Calculated properties

KPdRhF6 (space group Pmmm) / r2SCAN / maximum local magnetic moment: 1.25 μB / saturation magnetization: 0.00 T / min(E_non-FM) − EFM: -149 meV per magnetic atom
LuMn2B2 (space group I4/mmm) / r2SCAN / maximum local magnetic moment: 2.67 μB / saturation magnetization: 0.00 T / modulus of the electron spin polarization P(EF): 0.0 % / min(E_non-FM) − EFM: -184.7 meV per magnetic atom